First-principles data

Calculations on CaVO₂ [R3̄m, #166] (gap: HSE06, wavelength: 589, thickness: 500) with r2SCAN+U with independent particles and HSE06's gap, at 589 nm yield a refractive index n at 589 nm (below the direct band gap) of 2.21 and a birefringence at 589 nm (if below the direct band gap) of 0.104. With r2SCAN with independent particles and G0W0's gap, at 589 nm, we obtain for InAlO3 [P63/mmc] (gap: G0W0, wavelength: 589, thickness: 500) a refractive index n at 589 nm (below the direct band gap) of 1.82 and a birefringence at 589 nm (if below the direct band gap) of 0.043.